Compound	Space group	System	Functional	Remark	Result
β-Ge3N4	P63/m	-	PW91	-	mean electron effective mass 0.25 electron masses
TaMoS2Te2	No. 187	-	PBE+D3(BJ)	-	formation energy -0.71 eV per atom
1T-HfS2	P-3m1	+1% uniaxial strain along [11-20]	PET-OMat-S+D3(BJ) (machine-learned potential)	-	volume 21.6 Å³ per atom
CrNbF6	No. 139	-	PBE	doubtful: the gap is so narrow that the bands may be inverted	hole mass (harmonic mean over directions) 6.225 m_e